isolated Cd⁰–Ta⁰ atom pair, lowest electronic state found, spin-unrestricted
functional: scalar-relativistic ωB97M-V
remark: unlike r2SCAN's
twice the total spin projection (2S_z) at 2.8 Å: 3

4H-SiC, ruthenium substituting for carbon, on the 2a site with 4 Si neighbours at a mean 1.89 Å
functional: DFT-HSE06
remark: less sure for a partly filled d or f shell; the host's gap may be too narrow
charge-state transition level (+/2+) referenced to the VBM: 0.55 eV
charge-state transition level (+/2+) under the CBM: 2.59 eV
charge-state transition level (0/+) referenced to the VBM: 0.95 eV
charge-state transition level (0/+) under the CBM: 2.19 eV